Computed values

## amorphous multicomponent oxide with In, Ga and Zn cations in a mole ratio of 1:3:6, hydroxyl's O at an O vacancy holding two H (charge +2)
HSE06 on r²SCAN geometries results
remark: such values missed their lab check; a learned potential made the glass; some sites aren't minima in HSE06; some sites include a lasting rearrangement of the glass
mean magnitude of the ¹⁷O quadrupolar coupling constant C_Q over 8 sites: 5.57 MHz
minimum magnitude of the ¹⁷O quadrupolar coupling constant C_Q over 8 sites: 4.41 MHz
maximum magnitude of the ¹⁷O quadrupolar coupling constant C_Q over 8 sites: 7.56 MHz
standard deviation (1σ) of the magnitude of the ¹⁷O quadrupolar coupling constant C_Q over 8 sites: 1.18 MHz

## amorphous multicomponent oxide with In, Ga and Zn cations in a mole ratio of 1:2:1, O atom (of those within 4 Å) whose 1s level changes most at an O vacancy (charge +2)
HSE06 on r²SCAN geometries results
remark: such values missed their lab check; a learned potential made the glass; some sites aren't minima in HSE06; some sites include a lasting rearrangement of the glass
mean magnitude of the ¹⁷O quadrupolar coupling constant C_Q over 34 sites: 4.37 MHz
minimum magnitude of the ¹⁷O quadrupolar coupling constant C_Q over 34 sites: 1.31 MHz
maximum magnitude of the ¹⁷O quadrupolar coupling constant C_Q over 34 sites: 6.80 MHz
standard deviation (1σ) of the magnitude of the ¹⁷O quadrupolar coupling constant C_Q over 34 sites: 1.54 MHz
average magnitude of C_Q = e²qQ/h for ¹⁷O over the 6 sites with a bonding environment of 2 Ga and 1 Zn: 5.50 MHz
average magnitude of C_Q = e²qQ/h for ¹⁷O over the 3 sites with a bonding environment of 2 Ga and 2 Zn: 3.92 MHz